Computed values

[r2SCAN on r2SCAN+rVV10 geometries] unsupported (001) nanosheet comprising 4 cationic layers of orthorhombic Pbcn-Hf0.5Zr0.5O2, indices in the a, b, c = 5.0, 5.7, 5.2 Å setting, Hf/Zr alternating plane by plane, adsorbate-free (remark: not checked against measurements; it may have no barrier to the lower form; only metastable): surface energy per unit area (mean of both faces) = 1.70 J m⁻², relative energy with the bulk monoclinic (P21/c) phase set to zero = 857.0 meV per cation, absolute vacuum-level difference between the two surfaces = 0.00 eV